According to r2SCAN, orthorhombic SrYAgS3 (Pnma) has an Ag 4d orbital occupancy per atom of 9.8, an Ag 4d-band center vs. VBM (occupied states) of -3.94 eV, an Y 4d orbital occupancy per atom of 1.8, a S 3p orbital occupancy per atom of 5.0 and a S 3p-band center vs. VBM (occupied states) of -2.37 eV.

According to r2SCAN, tetragonal BaGa4Ge3 (P4/mmm) has a Ba 5p orbital occupancy per atom of 5.9, a Ba 5p-band center vs. E_F (occupied states) of -14.15 eV, a Ga 4s orbital occupancy per atom of 1.3, a Ga 4s-band center vs. E_F (occupied states) of -6.09 eV, a Ga 4p orbital occupancy per atom of 1.9 and a Ga 4p-band center vs. E_F (occupied states) of -4.25 eV.

According to r2SCAN, rhombohedral La3Ir2 (R-3c) has a La 5d orbital occupancy per atom of 2.1, a La 5d-band center vs. E_F (occupied states) of -2.36 eV, a La 4f orbital occupancy per atom of 0.2, a La 4f-band center vs. E_F (occupied states) of -2.15 eV, an Ir 5d orbital occupancy per atom of 8.0 and an Ir 5d-band center vs. E_F (occupied states) of -2.51 eV.

According to r2SCAN, orthorhombic Sr7Ge3N2 (Cmmm) has a Ge 4s orbital occupancy per atom of 1.7, a Ge 4s-band center vs. E_F (occupied states) of -7.39 eV, a Ge 4p orbital occupancy per atom of 3.8, a Ge 4p-band center vs. E_F (occupied states) of -1.19 eV, a N 2p orbital occupancy per atom of 4.9 and a N 2p-band center vs. E_F (occupied states) of -1.47 eV.

According to r2SCAN+U, AcPuO4(OH)2 (P-1) has a Pu 5f orbital occupancy per atom of 4.8, a Pu 5f-band center vs. VBM (occupied states) of -1.63 eV, an O 2p orbital occupancy per atom of 4.5, an O 2p-band center vs. VBM (occupied states) of -2.09 eV, a H 1s orbital occupancy per atom of 0.3 and a H 1s-band center vs. VBM (occupied states) of -5.01 eV.

At the r2SCAN+rVV10 level, hexagonal W3Se2S4 (P-6m2) shows a W 5d orbital occupancy per atom of 4.9, a W 5d-band center vs. VBM (occupied states) of -3.65 eV, a Se 4p orbital occupancy per atom of 4.2, a Se 4p-band center vs. VBM (occupied states) of -3.54 eV, a S 3p orbital occupancy per atom of 4.3 and a S 3p-band center vs. VBM (occupied states) of -4.25 eV.

According to r2SCAN+rVV10, orthorhombic LaScC (Pmmn) has a La 5d orbital occupancy per atom of 2.1, a La 5d-band center vs. E_F (occupied states) of -1.45 eV, a La 4f orbital occupancy per atom of 0.1, a La 4f-band center vs. E_F (occupied states) of -1.51 eV, a Sc 3d orbital occupancy per atom of 1.6 and a C 2p orbital occupancy per atom of 3.4.

At the r2SCAN level, LaRuRhGa2 (I-4m2) shows a Rh 4d orbital occupancy per atom of 8.4, a Rh 4d-band center vs. E_F (occupied states) of -2.50 eV, a Ga 4s orbital occupancy per atom of 1.1, a Ga 4s-band center vs. E_F (occupied states) of -6.96 eV, a Ga 4p orbital occupancy per atom of 2.1 and a Ga 4p-band center vs. E_F (occupied states) of -2.77 eV.

At the r2SCAN level, rhombohedral Fe3Pt (R-3m) shows a Fe 3d orbital occupancy per atom of 6.7, a Fe 3d-band center vs. E_F (occupied states) of -2.89 eV, a Pt 5d orbital occupancy per atom of 9.0 and a Pt 5d-band center vs. E_F (occupied states) of -4.33 eV.

At the r2SCAN level, orthorhombic Re2P (Pnma) shows a Re 5d orbital occupancy per atom of 5.9, a Re 5d-band center vs. E_F (occupied states) of -3.39 eV, a P 3p orbital occupancy per atom of 3.4 and a P 3p-band center vs. E_F (occupied states) of -5.80 eV.

According to r2SCAN, rhombohedral K7CaY2B15O30 (R32) has an O 2p orbital occupancy per atom of 5.0 and an O 2p-band center vs. VBM (occupied states) of -2.49 eV.

According to r2SCAN+rVV10, C10H24Br3HgN (P-1) has a C 2p orbital occupancy per atom of 3.1, a C 2p-band center vs. VBM (occupied states) of -4.55 eV, a Br 4p orbital occupancy per atom of 5.6 and a Br 4p-band center vs. VBM (occupied states) of -0.98 eV.

According to r2SCAN, Hf2Pd2Ag2InAl (P-4m2) has a Hf 5d orbital occupancy per atom of 3.0, a Hf 5d-band center vs. E_F (occupied states) of -2.64 eV, a Pd 4d orbital occupancy per atom of 9.2, a Pd 4d-band center vs. E_F (occupied states) of -3.63 eV, an Ag 4d orbital occupancy per atom of 9.7 and an Ag 4d-band center vs. E_F (occupied states) of -5.84 eV.

At the r2SCAN level, cubic HfCrZn4 (F-43m) shows a Hf 5d orbital occupancy per atom of 3.7, a Hf 5d-band center vs. E_F (occupied states) of -2.38 eV, a Cr 3d orbital occupancy per atom of 5.3, a Cr 3d-band center vs. E_F (occupied states) of -1.94 eV, a Zn 3d orbital occupancy per atom of 9.9 and a Zn 3d-band center vs. E_F (occupied states) of -7.86 eV.

According to r2SCAN, tetragonal LaNi2GaGe (P4/nmm) has a La 5d orbital occupancy per atom of 2.2, a La 5d-band center vs. E_F (occupied states) of -2.62 eV, a La 4f orbital occupancy per atom of 0.2, a La 4f-band center vs. E_F (occupied states) of -1.74 eV, a Ni 3d orbital occupancy per atom of 8.9 and a Ni 3d-band center vs. E_F (occupied states) of -1.84 eV.

At the r2SCAN level, hexagonal La3Fe13B2 (P6/mmm) shows a B 2p orbital occupancy per atom of 2.8 and a B 2p-band center vs. E_F (occupied states) of -3.65 eV.

At the r2SCAN level, triclinic Pb6B10O21 (P-1) shows an O 2p orbital occupancy per atom of 4.9 and an O 2p-band center vs. VBM (occupied states) of -3.53 eV.

According to r2SCAN, tetragonal BiCu2AlS4 (I-42m) has a Bi 6s orbital occupancy per atom of 2.0, a Bi 6s-band center vs. VBM (occupied states) of -10.84 eV, a Bi 6p orbital occupancy per atom of 2.2, a Cu 3d orbital occupancy per atom of 9.8, a Cu 3d-band center vs. VBM (occupied states) of -1.65 eV and an Al 3p orbital occupancy per atom of 1.6.

According to r2SCAN, CaMgAl (Imma) has an Al 3p orbital occupancy per atom of 3.2 and an Al 3p-band center vs. E_F (occupied states) of -2.13 eV.

At the r2SCAN level, hexagonal KSr(CO3)F (P-6m2) shows a F 2p orbital occupancy per atom of 5.8 and a F 2p-band center vs. VBM (occupied states) of -2.90 eV.

According to r2SCAN+U, MnGe2F6 (P21/c) has a Mn 3d orbital occupancy per atom of 5.1, a Mn 3d-band center vs. VBM (occupied states) of -1.78 eV, a Ge 4s orbital occupancy per atom of 1.6, a Ge 4s-band center vs. VBM (occupied states) of -4.04 eV, a Ge 4p orbital occupancy per atom of 1.0 and a Ge 4p-band center vs. VBM (occupied states) of -3.56 eV.

According to r2SCAN, orthorhombic Ti2VSb (Ama2) has a Sb 5p orbital occupancy per atom of 3.8 and a Sb 5p-band center vs. E_F (occupied states) of -4.23 eV.

At the r2SCAN level, cubic Cs2SrNpO6 (Fm-3m) shows a Cs 5p orbital occupancy per atom of 5.9, a Cs 5p-band center vs. E_F (occupied states) of -6.47 eV, a Np 6d orbital occupancy per atom of 1.8, a Np 6d-band center vs. E_F (occupied states) of -3.05 eV, a Np 5f orbital occupancy per atom of 3.5 and a Np 5f-band center vs. E_F (occupied states) of -2.06 eV.

At the r2SCAN level, hexagonal Zr4InSiC2 (P-6m2) shows a Si 3p orbital occupancy per atom of 2.8, a Si 3p-band center vs. E_F (occupied states) of -2.61 eV, a C 2p orbital occupancy per atom of 3.3 and a C 2p-band center vs. E_F (occupied states) of -3.25 eV.